Simulation summary

DFT-r2SCAN gives monoclinic Ag2BeSiS4 [Pc, #7] a B_0 of 73 GPa.
DFT-r2SCAN gives orthorhombic Y-Co-Al compound Y2Co2Al [Immm, #71] a B_0 of 86 GPa.
DFT-r2SCAN predicts that orthorhombic Mn-Fe-Ga compound Mn9Fe4Ga11 [Cmmm, #65] has a B_0 of 98 GPa.
DFT-r2SCAN gives cubic La-Gd-Al compound LaGdAl4 [F-43m, #216] a B_0 of 75 GPa.